Computed values

AuNi3 [R-3m], in the AuCu3 lattice | WC | density of states N(E) averaged over approximately EF ± 0.2 eV: 1.530 states/eV per atom | mean Fermi speed: 2.272 10⁵ m/s | degree of spin polarisation around EF: -75.18 % | maximum spin magnetic moment on a single atom: 0.714 Bohr magnetons
RuNbO4 [Cmmm], [001]–[010] shear strain: +2.25% | AM05 | computed energy band gap: 0.00 eV